First-principles data

compound & space group & system & functional & VBM depth below vacuum [eV] \\
\hline
K2Sn2AsSb & P3m1 & (11-20) surface, 6.5 Å film & PBE & 3.34 \\
tetragonal GeSc$_2$Te$_4$ & No. 119 & (100) slab, 5.8 Å slab & HSE06 & 5.16 \\